{"formula": "Ga vacancy near the SiO₂ interface on both polar faces of GaN", "case": "5.9 Å into GaN from interface 1, Ga-polarity (0001) face of GaN touching SiO₂, 4 bonds to N", "xc": "TASK", "remark": "one site in one model; one charge is only metastable; the defect moves or rebonds away from this site; not converged with the cell's size; an unsure charge correction; the same calculation in HSE06 missed its lab check", "transition level above valence band of GaN (+4/+3) [eV]": -0.35}
{"formula": "C_Ga substitutional defect near the Al₂O₃/GaN(0001) interface", "case": "1.3 Å from the Al₂O₃/Ga-face GaN(0001) interface (interface 1), on the GaN side", "xc": "DFT-r2SCAN", "remark": "one site in one model; the same calculation in HSE06 missed its lab check", "transition level above valence band of GaN (+1/0) [eV]": 2.04}
{"formula": "gallium on the silicon site near the interface of Si₃N₄ on polar-face GaN", "case": "Si₃N₄/GaN interface #1 (Ga-polar, (0001)), 5.6 Å on the amorphous Si₃N₄ side, bonded to 4 N", "xc": "DFT-r2SCAN", "remark": "one site in one model; the glass itself may hold the carrier; includes a wider rearrangement of the stack; involves a charge at which the stack's own anions bond to each other; its depth differs with its charge; the same calculation in HSE06 missed its lab check", "transition level above valence band of GaN (+1/-1) [eV]": 0.96}
{"formula": "(V_N + H) near the interface of GaN(0001) with overlying Al₂SiO₅", "case": "0.8 Å from the Al₂SiO₅/N-face GaN(0001̄) interface (interface 2), on the GaN side", "xc": "DFT-r2SCAN", "remark": "one site in one model; one charge is only metastable; the passivant doesn't stay bonded at the defect; includes a wider rearrangement of the stack; its depth differs with its charge; the same calculation in HSE06 missed its lab check", "transition level above valence band of GaN (+2/+1) [eV]": 2.40}
{"formula": "interstitial O in the near-interface region of the HfO₂/GaN(0001) system", "case": "1.0 Å into the amorphous HfO2 from interface 1, the Ga face, (0001), of GaN against HfO2, bonded to 2 Ga + 1 N at charge +2, bonded to 1 Ga + 2 Hf at charge -2", "xc": "DFT-r2SCAN", "remark": "one site in one model; one charge is only metastable; the defect moves or rebonds away from this site; its depth differs with its charge; the same calculation in HSE06 missed its lab check", "transition level above valence band of GaN (+1/0) [eV]": -0.08}
{"formula": "gallium vacancy in the vicinity of the interface between a pseudomorphic Al₀.₅Ga₀.₅N layer and GaN(0001)", "case": "1.0 Å into Al₀.₅Ga₀.₅N from interface 2, the N-polarity (0001̄) surface of GaN adjoining Al₀.₅Ga₀.₅N, 4 N first neighbours", "xc": "HISS", "remark": "one site in one model; a metastable level in HSE06; the defect moves or rebonds away from this site; the same calculation in HSE06 missed its lab check", "transition level above valence band of GaN (+3/+2) [eV]": 1.25}